Calculated properties

Calculations on neutral V$_{Pd}$ in Pd$_{5}$InAs (space group P4/mmm) (4i site at (0, 0.5, 0.29), Pd-rich conditions) with DFT (r2SCAN) yield a unrelaxed formation energy of 1.31 eV and a change of net moment of 0.0 μB.

With DFT (r2SCAN), we obtain for neutral V$_{Sc}$ in ScNiGa$_{2}$ (space group Cmcm) (Sc-rich growth conditions) a unrelaxed formation energy of 3.57 eV and a change of net moment of 0.0 μB.

Calculations on a neutral Ba vacancy in double perovskite Ba2ScTaO6 (space group Fm-3m) (Ba-rich) with DFT (r2SCAN) yield a unrelaxed formation energy of 10.48 eV and a change of net moment of 1.9 μB.

With DFT (r2SCAN), we obtain for neutral V$_{N}$ in Sr$_{3}$MoN$_{4}$ (space group C2/c) (Wyckoff site 8f, x = 0.05, y = 0.22, z = 0.38, N-rich chemical potential) a unrelaxed formation energy of 3.26 eV and a change of net moment of 1 μB.

With DFT (r2SCAN), we obtain for neutral V$_{Sn}$ in inverse spinel magnesium orthostannate (space group Imma) (Sn-rich growth conditions) a unrelaxed formation energy of 12.14 eV and a change of net moment of 0.0 μB.

With DFT (r2SCAN), we obtain for neutral V$_{O}$ in IrMoO$_{6}$ (space group P2$_{1}$/c) (Wyckoff position 4e at (0.18, 0.21, 0.47), O-rich limit) a unrelaxed formation energy of 3.00 eV and a change of net moment of 2.2 μB.

With DFT (r2SCAN), we obtain for neutral V$_{Al}$ in AlSiP$_{3}$ (space group Pnma) (Al-rich growth conditions) a unrelaxed formation energy of 3.94 eV.

With DFT (r2SCAN), we obtain for neutral V$_{Al}$ in Cr3Si-type triniobium aluminide (Al-rich growth conditions) a unrelaxed formation energy of 4.05 eV and a change of net moment of 0.0 μB.

Calculations on neutral V$_{C}$ in scandium carbodiimide (space group R-3c) (C-rich growth conditions) with DFT (r2SCAN) yield a unrelaxed formation energy of 8.27 eV and a change of net moment of 2 μB.

With r2SCAN+rVV10, we obtain for neutral V$_{O}$ in Te$_{2}$SO$_{7}$ (space group Pmn2$_{1}$) (Wyckoff 2a, (x, y, z) = (0, 0.68, 0.54), O-rich chemical potentials) a unrelaxed formation energy of 2.98 eV and a change of net moment of 0.0 μB.

With DFT (r2SCAN), we obtain for neutral V$_{N}$ in InAl$_{2}$N$_{3}$ (space group Cmc2$_{1}$) (Wyckoff 4a, (x, y, z) = (0, 0.2, 0.58), N-rich chemical potentials) a unrelaxed formation energy of 4.08 eV.

Calculations on a neutral Hf vacancy in C49 HfSi2 (space group Cmcm) (Hf-rich) with DFT (r2SCAN) yield a unrelaxed formation energy of 3.60 eV.